First-principles data

NbWO5 (C2/c, No. 15) by r2SCAN+U → ρ 6.91 g/cm³
SnTaSe2 (P6_3/mmc, No. 194) by HSE06 hybrid DFT → computed band gap 0.00 eV
Co3RhPt12 (P4/mmm, No. 123) by r2SCAN meta-GGA → size of the spin moment per cobalt atom with spin-orbit interaction included 2.29 Bohr magnetons, size of the spin moment per rhodium atom with spin-orbit interaction included 0.70 Bohr magnetons, size of the spin moment per platinum atom with spin-orbit interaction included 0.30 Bohr magnetons, spin contribution to the total magnetic moment with SOC 10.74 μB per formula unit
NaCuPaSe4 (P2_1/m, No. 11) by r2SCAN meta-GGA → DOS-weighted average of E − EF over occupied Se 4p states -3.15 eV